Calculated properties

Within DFT-r2SCAN, interstitial Ta in ZnInGaO4 (R3m) (remark: this charge state isn't settled) is found to have a Bader charge of the Ta atom (defect charge +3) of 2.31 e.
Within DFT-r2SCAN, Ta on Zr's site in HfZrO4 (P21) (an ordered alloy) is found to have a Bader charge of the Ta atom (defect charge +1) of 3.05 e, a Bader charge of the Ta atom (defect charge 0) of 2.67 e and a Bader charge of the Ta atom (defect charge -1) of 2.31 e.
Ta on Al's site in AlSb (F-43m) was studied in r2SCAN+rVV10, where its Bader charge of the Ta atom (defect charge +2) equals 1.20 e, its Bader charge of the Ta atom (defect charge +1) equals 1.13 e, its Bader charge of the Ta atom (defect charge 0) equals 1.01 e, its Bader charge of the Ta atom (defect charge -1) equals 0.68 e and its Bader charge of the Ta atom (defect charge -2) equals 0.37 e.
Within DFT-r2SCAN, interstitial Ta in tetragonal PbTiO3 (P4mm) (remark: the guest may have taken a host atom's site; this charge state isn't settled) is found to have a Bader charge of the Ta atom (defect charge +5) of 2.99 e, a Bader charge of the Ta atom (defect charge +4) of 2.97 e and a Bader charge of the Ta atom (defect charge +2) of 2.90 e.